| Crystal | Symmetry | Method | Hole effective mass m_h* harmonically averaged over directions [m0] |
|---|---|---|---|
| NaI | Fm-3m | MS2 | 0.846 |
| Zn2MgS3 | I-4m2, tetragonal | MS2 | 0.506 |